## bulk solid LaCl₃ (P63/m), etch reaction LaCl3(s) + 2 C2H6(g) → LaCl(C2H5)2(g) + 2 HCl(g)
r2SCAN+rVV10 results
net reaction energy per atom removed: 8.84 eV

## SrF₂ (111) surface, reaction Sr* + 2 F* + 2 iPrOH(g) → Sr vacancy + Sr(OiPr)2(g) + 2 HF(g) at a top Sr atom (originally bonded to 7 F), 1.29 nm² cell
r2SCAN+rVV10 results
remark: this method missed its lab check on which materials etch
net reaction energy per atom removed: 8.20 eV